{"formula": "Mg5Se3Te2", "sg": "R3m", "xc": "GGA-PBEsol", "conduction-band effective mass [m_e]": 0.18}
{"formula": "SrCa5P3At3", "sg": "Cm", "xc": "GGA-PBEsol", "remark": "doubtful", "conduction-band effective mass [m_e]": 0.45}
{"formula": "ordered Cd0.75Hg0.25S0.75Se0.25", "sg": "P3m1, no. 156", "xc": "r²SCAN", "conduction-band effective mass [m_e]": 0.10}
{"formula": "Ag2SiSe3", "sg": "C2/c", "xc": "AK13", "conduction-band effective mass [m_e]": 0.19}
{"formula": "kesterite BeCu2SnSe4", "xc": "r²SCAN", "conduction-band effective mass [m_e]": 0.10}
{"formula": "Mg4CdZnO6", "sg": "P2/m", "xc": "r²SCAN", "conduction-band effective mass [m_e]": 0.33}
{"formula": "KRuF6", "sg": "R-3, no. 148", "xc": "r²SCAN", "remark": "doubtful", "conduction-band effective mass [m_e]": 8.53}
{"formula": "Cs3RbLi2P2", "sg": "Pm", "xc": "r²SCAN", "conduction-band effective mass [m_e]": 0.25}
{"formula": "CsCdYF6", "sg": "P312, no. 149", "xc": "BEEF-vdW", "conduction-band effective mass [m_e]": 0.67}
{"formula": "KRbS", "sg": "P63/mmc", "xc": "r²SCAN", "conduction-band effective mass [m_e]": 0.32}
{"formula": "SnZn4Te2Se3", "sg": "Cm, no. 8", "xc": "rev-vdW-DF2", "conduction-band effective mass [m_e]": 0.24}
{"formula": "ordered RbTa0.5Nb0.5S3", "sg": "Imm2, no. 44", "xc": "HISS+SOC", "remark": "doubtful", "conduction-band effective mass [m_e]": 0.85}
{"formula": "Ir2SbAsSe2", "sg": "P2_1, no. 4", "xc": "r²SCAN", "conduction-band effective mass [m_e]": 0.40}
{"formula": "In2Al2PSb3", "sg": "Pmm2", "xc": "MS1", "remark": "doubtful", "conduction-band effective mass [m_e]": 0.15}
{"formula": "ordered PbSe0.2Te0.8", "sg": "C2/m, no. 12", "xc": "r²SCAN", "remark": "doubtful", "conduction-band effective mass [m_e]": 0.16}
{"formula": "KVCl6", "sg": "R-3", "xc": "GGA-PBEsol", "remark": "doubtful", "conduction-band effective mass [m_e]": 2.75}
{"formula": "Cd3HgZn2Te6", "sg": "P3m1, no. 156", "xc": "r2SCAN+D3(BJ)", "conduction-band effective mass [m_e]": 0.08}
{"formula": "Mg2Cd2ZnS5", "sg": "Imm2", "xc": "GGA-PBEsol", "conduction-band effective mass [m_e]": 0.19}
{"formula": "MgBeSe2", "sg": "I-42d, no. 122", "xc": "GGA-PBEsol", "conduction-band effective mass [m_e]": 0.38}
{"formula": "CdZrN2", "sg": "R-3m, no. 166", "xc": "r2SCAN+SOC", "conduction-band effective mass [m_e]": 0.82}
{"formula": "MgGa2S3Se", "sg": "P1, no. 1", "xc": "GGA-PBEsol", "conduction-band effective mass [m_e]": 0.23}
{"formula": "Sr4HfGe3O12", "sg": "P-1, no. 2", "xc": "GGA-PBEsol", "conduction-band effective mass [m_e]": 0.39}
{"formula": "AgCuCdGeSeS3", "sg": "P1", "xc": "r²SCAN", "conduction-band effective mass [m_e]": 0.11}
{"formula": "K2CdBr2Cl2", "sg": "C2/m, no. 12", "xc": "LDA", "conduction-band effective mass [m_e]": 0.33}